{"compound": "monolayer GaS on a polar monolayer of CuGaP2Se6", "system": "√3×√3 on 1×1 cells, rotated by 30°, the polar layer strained to fit, as the polar layer's dipole switches from away from GaS to toward it", "method": "HSE06-D3(BJ) on r2SCAN+rVV10 geometries", "remark": "not checked against measurements", "change in electrostatic potential discontinuity (vacuum above the slab minus vacuum below it) [V]": 0.675}
{"compound": "reaction Al(N(CH3)2)(iPr-amd)* → Al(N(CH3)2)* + iPr-amd* on Al-terminated NiAl(100)", "system": "iPr-amd: N,N'-diisopropylacetamidinate", "method": "rev-vdW-DF2", "d(Al–N) at the transition state for the bond being cleaved [Å]": 3.03, "magnitude of the imaginary frequency at the transition state in the rigid-slab approximation [1/cm]": 91, "zero-point vibrational energy correction to the forward reaction barrier [eV]": -0.04}
{"compound": "diamond-cubic Ge", "space_group": "Fd-3m, cubic", "system": "substitutional C dopant neighboring a substitutional N dopant, at the measured lattice, charge -3, C1 symmetry, local vibrational mode: the 2nd highest of 5, an asymmetric Ge-C-Ge stretch", "method": "r2SCAN", "vibrational frequency in the harmonic approximation [1/cm]": 599, "harmonic vibrational frequency (64-site supercell, single k-point) [1/cm]": 590, "harmonic vibrational frequency with the defect's ¹⁴N replaced by ¹⁵N [1/cm]": 598, "harmonic LVM frequency (defect carbon as ¹³C instead of ¹²C) [1/cm]": 579}
{"compound": "monoclinic HfO2", "space_group": "P2_1/c, monoclinic", "system": "Ca substitutional on Hf neighboring a S substitutional on O, in its lowest form at each charge", "method": "r2SCAN", "remark": "not checked against measurements", "V_rel (q = 0) [Å3]": 18.2, "slope of the defect formation energy versus biaxial strain in the (001) plane (tensile positive) for charge state 0 [meV/%]": -329, "dE_f/dε (uniaxial stress ∥ [100], tensile ε > 0, q = 0) [meV/%]": -225}
{"compound": "aqueous-phase reaction of HF with SiH(SiH3)2-SiH3 (Si cluster model) that breaks the Si-Si bond", "system": "4 further explicit waters, etchant at 1 mol/L, associative path", "method": "B3LYP-D4/C-PCM", "remark": "this method missed its lab check", "rise in G at 25 °C evaluated between the same two points as the ωB97M-V barrier [kJ mol⁻¹]": 139.4}
{"compound": "zircon-type HfO4Si", "system": "Fe substitutional on Hf, net spin 7 μB at charge +1 and 6 μB at charge 0, in a metastable form at charge 0", "method": "DD-r2SCAN", "remark": "such values missed their lab check", "vertical PL energy, conduction band electron captured by the defect at q = +1 [eV]": 5.99, "E_abs for hole photoemission to the valence band from q = +1 (vertical) [eV]": 2.59}
{"compound": "gaseous MoH2Cl", "system": "name: chlorodihydridomolybdenum", "method": "binary-encounter-Bethe (BEB) theory on G0W0 levels//ωB97X-D3(BJ)", "remark": "not checked against measurements", "total electron-impact ionization cross section at 10 eV [Å²]": 0.125, "total electron-impact ionization cross section at 12 eV [Å²]": 0.580, "total electron-impact ionization cross section at 15 eV [Å²]": 2.39, "total electron-impact ionization cross section at 20 eV [Å²]": 5.02, "total electron-impact ionization cross section at 30 eV [Å²]": 8.05, "total electron-impact ionization cross section at 50 eV [Å²]": 10.1}
{"compound": "Cu substituting for Co at the Σ9 (221)[1-10] symmetric tilt grain boundary in fluorite CoSi2", "system": "one solute atom per 1.27 nm²", "method": "PBEsol", "remark": "not checked against measurements", "minimum segregation energy over all sites, relative to a substitutional site in bulk CoSi2 (negative if bound) [eV]": -0.07}
{"compound": "O*-assisted conversion of Rh(hfac)* to Rh(CF3C(O)CC(CF3)O)* + OH* on rhodium(100)", "system": "hfac: hexafluoroacetylacetonate", "method": "RPBE//rev-vdW-DF2", "remark": "a bond is so stretched that an adsorbate may be little more than its pieces; the barrier may be too low, as DFT didn't follow the whole path", "reaction barrier referenced to the separately adsorbed reactants [eV]": 1.30}
{"compound": "AlH(CH3)2* → AlH(CH3)* + CH3* on Al-terminated RuAl(100) with 14.9 preadsorbed Al atoms/nm²", "system": "1.07 nm² cell", "method": "harmonic transition-state theory on rev-vdW-DF2", "remark": "this method missed its lab check on clean surfaces' barriers; the barrier may be too high, as the path starts above the reactants' lowest state; the layer is metastable; further bonds break past the saddle", "log₁₀ of the forward rate constant k_f (s⁻¹) at 200 °C": 7.0, "log₁₀ of the forward rate constant k_f (s⁻¹) at 300 °C": 7.8, "log₁₀ of the forward rate constant k_f (s⁻¹) at 400 °C": 8.4, "log10 of the reverse rate constant in s⁻¹ at 300 °C, per site at unit coverages": 7.0, "log10 of the reactive sticking coefficient at 300 °C": 0.0}
{"compound": "Si-I", "system": "substitutional C dopant neighboring a substitutional Pt dopant, in its lowest form at each charge", "method": "HSE06", "V_rel (q = -1, E_F = VBM) [Å3]": -28.0, "defect relaxation volume in charge state -1 at E_F = E_CBM [Å3]": -25.1, "minimum dE_f/dε over defect orientations for biaxial tensile strain in the (001) plane, q = -1, E_F at the VBM [meV/%]": 188, "largest (most positive) strain derivative of the formation energy among defect orientations, (001) biaxial tension, charge state -1, Fermi level at the valence band maximum [meV/%]": 269, "strain derivative of the defect formation energy for uniaxial stress along [110] (tensile strain positive), charge state -1, E_F at the VBM, minimum over defect orientations [meV/%]": 47, "maximum strain derivative of the defect formation energy over orientations, uniaxial tension along [110], charge state -1, Fermi level at the VBM [meV/%]": 199}
{"compound": "reaction Ti(CH3)2Cp2* → Ti(CH3)2(Cp)* + (Cp)* on Si/Ti-terminated Ti5Si3(0001)", "method": "r2SCAN+rVV10//rev-vdW-DF2", "remark": "the same calculation in rev-vdW-DF2 missed its lab check; run without spin, with rev-vdW-DF2's change with spin added; the program warned about an electronic state; the path may rise further; only an estimate, as no saddle converged", "activation energy from the adsorbed reactant [eV]": 0.42, "transition-state energy relative to the gas-phase reactant [eV]": -1.50}
{"compound": "free-standing (111) slab of polar orthorhombic (Pca21) HfO2 with 6 cation layers", "system": "polar axis c, with 1 × (OH⁻ added on the positive face and H⁺ added on the negative face), doped with 1 Ti for Hf per 45 Å² cell, dopants in the outermost cation layer at the polarization's negative face", "method": "one-shot HSE06 on r2SCAN+rVV10 orbitals and geometries", "remark": "not checked against measurements", "E_sol (from rutile TiO2, releasing m-HfO2) [eV per Ti]": 0.177}
{"compound": "monoclinic ZrO2", "space_group": "P21/c", "system": "Al on Zr's site next to Ta on Zr's site, charge -1, spin 1/2, about C1 symmetry, nucleus: O with 1 Ta at 2.02 Å and 2 Zr at 2.12 to 2.14 Å, 2.02 Å from the atom with the most spin", "method": "DD-PBE0 on HSE06 geometries", "¹⁷O isotropic hyperfine coupling constant [MHz]": 2.98, "A_dip(¹⁷O) (A∥ = A_iso + 2A_dip) [MHz]": -2.61, "nuclear quadrupole coupling constant of ¹⁷O [MHz]": -1.45, "site spin magnetisation (Voronoi-cell integration) [electrons]": 0.024}
{"compound": "amorphous In-Ga-O with In:Ga = 1:2", "system": "O atom (bonded to 2 In and 2 Ga at 1.90 to 2.29 Å), defect-free, quenched sample 3", "method": "HSE06 on r2SCAN geometries", "remark": "such values missed their lab check; a learned potential made the glass; the sign means little, as η is near 1", "NQCC C_Q for ¹⁷O [MHz]": -2.90}
{"compound": "free-standing (100) nanosheet of β-Ga2O3 (C2/m) containing 6 layers of cations", "system": "indexed on a 12.2 × 3.0 × 5.8 Å cell, 2×1 cell, bare, doped with 1 Al for Ga per 35 Å² cell, dopants in the second cation layer", "method": "r2SCAN+rVV10", "remark": "this method missed its lab check", "solute segregation energy E_segr from the film's mid-thickness (negative for favourable segregation) [eV per Al]": 0.006}
{"compound": "H_i in a-Ga-Zn-O (Ga:Zn = 1:1)", "system": "162-atom sample no. 4", "method": "DD-PBE0 + transition-state theory with r2SCAN prefactors", "remark": "a learned potential made the glass; the activation energy is too high, to judge by measurements", "Arrhenius E_a of defect diffusivity D, charge +1, 100–400 °C [eV]": 1.15}
{"compound": "amorphous fluorinated silicon oxide (SiOF) with 7 at.% fluorine (simulation cell Si36F8O68)", "system": "reaction Si-O + H2S → Si-SH + H-O of one molecule with one Si-O bond, at one 1.63 Å bond picked for a low transition state, with the attacked Si bonded to 4 O, and the leaving O to 2 Si at an angle of 132° to the bond, in the product", "method": "r2SCAN+rVV10", "remark": "the glass is a bond-switching model", "Si···O separation of the attacked centre and the leaving atom [Å]": 2.70, "distance from the molecule-derived S to the attacked Si site [Å]": 2.14, "S–H distance (S from the molecule, H the transferred atom) [Å]": 2.47, "O(leaving)–H(transferred) distance [Å]": 0.97}
{"compound": "single Ag adatom at an A step (with a square microfacet) of Pd(111)", "method": "r2SCAN+rVV10", "remark": "this method missed its lab check on metal adatoms; the slab's magnetism may be an artefact", "E_ads(step foot) relative to the gas-phase atom (negative = exothermic) [eV]": -3.452}
{"compound": "gaseous Cr(CO)5", "system": "name: pentacarbonylchromium", "method": "binary-encounter-Bethe (BEB) theory on Hartree-Fock orbitals with an ωB97M-V threshold", "remark": "not checked against measurements; its ionization threshold is unsure", "electron collisional ionisation rate coefficient in a Maxwellian plasma with kT_e = 2 eV [m³/s]": 5.4e-16, "electron collisional ionisation rate coefficient in a Maxwellian plasma with kT_e = 3 eV [m³/s]": 3.1e-15, "electron collisional ionisation rate coefficient in a Maxwellian plasma with kT_e = 5 eV [m³/s]": 1.7e-14}
{"compound": "amorphous In-Zn-O with In:Zn = 1:1", "system": "O atom (bonded to 3 In; 3.69 Å from the defect) at interstitial H (charge -1; as H on metal; nearest metals In at 1.8 Å, In at 2.7 Å, Zn at 2.9 Å, In at 2.9 Å and Zn at 3.5 Å)", "method": "r2SCAN", "remark": "not checked against measurements; a learned potential made the glass; the structure isn't a minimum in HSE06; usually not the lowest form at this charge; without the cell's charged background, about 0.2 eV higher per unit of positive charge; with the core hole its sign may differ", "initial-state ΔBE(O 1s) vs. the O mean in the defect-free film [eV]": -0.08, "initial-state oxygen 1s core-electron binding energy minus that of the same atom without the defect [eV]": 0.04}
{"compound": "reaction Sc(cyclo[CCHCHCHCH])* → Sc* + cyclo[CCHCHCHCH]* on Sc/Si-terminated ScSi(010) (axes c < a < b)", "method": "harmonic transition-state theory on rev-vdW-DF2", "remark": "this method missed its lab check on barriers; the saddle has no imaginary mode on a rigid slab; DFT didn't follow the whole path", "log₁₀ of the forward rate constant k_f (s⁻¹) at 200 °C": -5.9, "log₁₀ of the forward rate constant k_f (s⁻¹) at 300 °C": -2.7, "log₁₀ of the forward rate constant k_f (s⁻¹) at 400 °C": -0.4, "log10 of the reverse rate constant in s⁻¹ at 300 °C, per site at unit coverages": 9.4}
{"compound": "BN", "space_group": "P6_3mc, hexagonal", "system": "wurtzite structure, in shear on (0001) along [2-1-10], other stresses relaxed", "method": "r2SCAN", "remark": "this method missed its lab check", "theoretical strength in shear τ_th (first local maximum of the Cauchy stress) [GPa]": 73.6, "ratio of ideal shear strength to shear modulus": 0.210}
{"compound": "AlN", "space_group": "P6_3mc, hexagonal", "system": "(10-10) cleavage through a layer of substitutional Bi on N sites, wurtzite structure, 1.62 Bi per nm² or 1 per 4 primitive cells of the plane, neutral cell, cut between atomic planes 1.79 Å apart, with Al and N outermost on both sides", "method": "r2SCAN", "rigid-body separation energy E_sep at a crack opening of 0.25 Å [J/m2]": 0.504, "rigid-body separation energy E_sep at a crack opening of 0.45 Å [J/m2]": 1.238, "rigid-body separation energy E_sep at a crack opening of 0.65 Å [J/m2]": 1.991, "rigid-body separation energy E_sep at a crack opening of 0.9 Å [J/m2]": 2.811, "rigid-body separation energy E_sep at a crack opening of 1.4 Å [J/m2]": 3.904, "rigid-body separation energy E_sep at a crack opening of 2.2 Å [J/m2]": 4.609}
{"compound": "scandium-doped HfO2 in the polar Pca2_1 phase, Sc on 6.25% of cation sites with compensating V_O on 1.56% of O sites", "system": "(001) film at +1% biaxial strain, one quasi-random Hf30Sc2O63 cell, uniform polarization reversal with the polar and spacer layers swapping roles", "method": "LDA", "remark": "the same calculation in r2SCAN+rVV10 missed its lab check; real films switch at far lower fields", "intrinsic coercive field from the maximum slope of the switching path, forward [MV/cm]": 26.8, "backward intrinsic coercive field (maximum-slope estimate from the switching path) [MV/cm]": 26.3}
{"compound": "N5Ta4", "space_group": "I4/m, tetragonal", "system": "Be substitutional on Ta, rich limits set by the pure elements or spontaneous vacancies, ignoring other compounds", "method": "RPBE on r2SCAN geometries", "remark": "not checked against measurements", "defect formation energy of dissolved Be, Ta-rich chemical potentials, bulk Be reference [eV]": 1.18, "defect formation energy of dissolved Be, N-rich chemical potentials, bulk Be reference [eV]": -0.59}
{"compound": "Ru2Al3", "space_group": "I4/mmm", "system": "Ga on Al's site, the lowest of the inequivalent sites", "method": "r2SCAN", "Bader charge on Ga [e]": 0.03, "μ(Ga) [μ_B]": 0, "defect relaxation volume [Å3]": 0.2, "minimum Ga-Ru distance [Å]": 2.53, "minimum Ga-Al distance [Å]": 2.67}
{"compound": "amorphous Si3N4 with 4.3 NH2 and 4.3 NH per nm²", "system": "etch step (*N)SiF3 + HF(g) + HF(g) → *NH + HF(g) + SiF4(g) (HF breaking the last Si-N back bond, with a second HF as the proton's relay; once the site has reacted with 2 HF), at a site where one Si atom starts bonded to F at 1.58, F at 1.58, F at 1.58, N at 1.67 Å, 1.16 nm² cell", "method": "RPBE//r2SCAN+rVV10", "remark": "r2SCAN+rVV10 missed its lab check on barriers; a higher saddle may lie on the way; its edge-sharing tetrahedra may be unusually reactive; one patch of a glass that a learned potential made; one site of one small amorphous model; the surface is metastable, as it has a lower form", "E(TS) − E(adsorbed state) [eV]": 1.54, "relative energy of the transition state, with the separated reactants as zero [eV]": 0.57, "reverse barrier height referenced to the adsorbed products [eV]": 1.32, "max_(i<j) (E_j − E_i) along the reaction path, including desorption [eV]": 1.54}
{"compound": "zinc-blende CdTe", "system": "P substitutional on Te neighboring a Te vacancy defect, in its lowest form at each charge", "method": "HSE06", "remark": "not checked against measurements", "shift of the defect formation energy on -1.5% hydrostatic volume change, q = +1, Fermi level pinned at the valence band maximum [meV]": 34, "shift of the defect formation energy on +1.5% hydrostatic volume change, q = +1, Fermi level pinned at the valence band maximum [meV]": -40, "strain-induced change in formation energy of the defect in charge state +1 with the Fermi level at the valence band maximum, most favourable orientation, (001) biaxial strain of -2% [meV]": 66, "strain-induced change in formation energy of the defect in charge state +1 with the Fermi level at the valence band maximum, most favourable orientation, (001) biaxial strain of +2% [meV]": 30, "E_form(ε = -1%) − E_form(ε = 0), uniaxial σ ∥ [110], q = +1, E_F = E_V, lowest-energy orientation [meV]": 44, "E_form(ε = +1%) − E_form(ε = 0), uniaxial σ ∥ [110], q = +1, E_F = E_V, lowest-energy orientation [meV]": 6}
{"compound": "bixbyite In2O3", "space_group": "Ia-3, cubic", "system": "Ni_i diffusion, path: the lowest for long-range travel, charge +2", "method": "PBEsol", "remark": "not checked against measurements", "diffusion barrier [eV]": 0.87, "activation volume for migration (positive when the barrier increases with pressure) [Å3]": 6.7}
{"compound": "ordered In0.5Al0.5P", "space_group": "P-4m2, tetragonal", "system": "Ta substitutional on In", "method": "r2SCAN with HSE06 band edges", "remark": "such peaks were too low in GaN", "E_em (radiative h⁺ capture, initial charge 0) [eV]": 1.07}
{"compound": "IrCl(CO)3 adsorbed on an IrSi(011) slab (axes b < a < c), Si-terminated and precovered with 19.1 Ir per nm²", "system": "1.57 nm² cell", "method": "rev-vdW-DF2", "remark": "this method missed its lab check on clean surfaces; an adsorbed state may be short-lived; it may split as it lands", "E_ads (negative if bound) [eV]": -3.57}